Simulation summary

BaS4O13 (C2/c) by DFT-r2SCAN => shear modulus 12 GPa, Young's modulus 31 GPa
ilmenite-type magnesium metagermanate (R-3) by DFT-r2SCAN => shear modulus 108 GPa, Young's modulus 271 GPa
hexagonal cadmium telluride by DFT-r2SCAN => shear modulus 14 GPa, Young's modulus 37 GPa [experimental value: CdTe (F-43m): shear modulus 13.9 GPa (polycrystal); CdTe (zincblende, F-43m): Young's modulus 37 GPa]
Nd2Ti3O8Br2 (Pbcn) by r²SCAN+rVV10 => shear modulus 51 GPa, Young's modulus 130 GPa
CS2O3F2 (P3121) by r²SCAN+D4 => shear modulus 11 GPa, Young's modulus 26 GPa
Sr2PbO4 (Pbam) by DFT-r2SCAN => shear modulus 50 GPa, Young's modulus 128 GPa
Cd2Si2SbP3 (C2) by DFT-r2SCAN => shear modulus 36 GPa, Young's modulus 93.6 GPa
Mn3OF5 (C2/m) by r²SCAN+U => shear modulus 35 GPa, Young's modulus 93 GPa